{"compound": "Cu-Zn compound CuZn", "space_group": "Pm-3m", "system": "slip on (110) with slip vector [001]", "method": "LDA on r2SCAN geometries", "remark": "not checked against measurements", "unstable stacking fault energy (relaxed only along the normal) [mJ/m²]": 1050}
{"compound": "orthorhombic (Pca2_1) Hf0.5Zr0.5O2(001) ferroelectric capacitor with Mo(110) electrodes at zero bias", "system": "8 cation planes thick, ordered alloy, bcc Mo strained to fit the film, abrupt single-domain model, polarization counted from cubic fluorite, with Y in place of all the outermost cations and 1/2 O removed for each outermost cation at its top interface, at the bottom electrode", "method": "PBEsol on r2SCAN+rVV10 geometries", "remark": "the same calculation in r2SCAN+rVV10 missed its lab check; includes any change in the interface's bonding", "change in the electron barrier on polarization switching (pointing away from the electrode minus toward it) [eV]": 0.14}